Simulation summary

La₂CuGe [Fm-3m]
functional: GGA-PBEsol
lowest optical phonon at the zone centre (negative if imaginary): 55.16 cm⁻¹